Simulation summary

Q: What does DFT-PBEsol give for the band of the O-H stretch of OH bonded to Si (2 modes per cell) at the reacting site before the step O-H* + SiMe3(OEt) → O-SiMe2(OEt)* + CH4 on amorphous SiO2 with 4.1 OH per nm² (1.5 nm² cell) (remark: one small patch, and a learned potential made the glass)?
A: The mean length of the stretching bonds is 0.970 Å.